Computed values

formula  space group  functional  remark  formation energy [eV atom⁻¹]
Au6Sn5  C2/c  HSE06  doubtful: it includes the strain energy of another functional's geometry  -0.06
Ba2I3Br  #164  r2SCAN-L  -  -2.11
CoTiGeSi  #31  MACE-MPA-0 (machine-learned potential)  -  -0.39
Ga3InBP5  #160  BEEF-vdW  doubtful: it includes the strain energy of another functional's geometry  -0.17
CdZn6Te7  R3m  PBEsol  -  -0.39
PdMn2Ta3  #123  OFR2  doubtful: it includes the strain energy of another functional's geometry  -0.22
VZr3C3N  #160  PBEsol  -  -1.05
V2TiHfSi4  #47  RPA@r2SCAN  -  -0.31
Ga6C3N2  R-3m  PBEsol  -  0.17
TiGeO4  #119  PBEsol  -  -2.39
Mo3WSSe7  #6  vdW-DF2  -  -0.57
Pb4GeTe5  I4  mBEEF  doubtful: it includes the strain energy of another functional's geometry  -0.32
PtAg4  #166  LDA  -  -0.02
MnCu4ZnAlGa  P4/mmm  r²SCAN  doubtful: it includes the strain energy of another functional's geometry  -0.14
Rh8HfAl3  #156  MACE-MPA-0 (machine-learned potential)  -  -0.33
AgNi3  #25  LDA  doubtful: it includes the strain energy of another functional's geometry  0.26
SrPdNiSi5  Imm2  r²SCAN  -  -0.21
AlGeSb  P-3m1  r²SCAN  -  -0.02
Y2Ge2O7  P43212  PBEsol  -  -2.68
CuYTe2  #12  LDA  doubtful: it includes the strain energy of another functional's geometry  -0.88
BiTiSc2O6  #146  MACE-MPA-0 (machine-learned potential)  -  -2.91
InAu6Sb  #25  LDA  doubtful: it includes the strain energy of another functional's geometry  -0.03
V2FeTeO5  #8  rVV10  -  -1.67
AlNb2Mo  Fm-3m  LDA  -  -0.07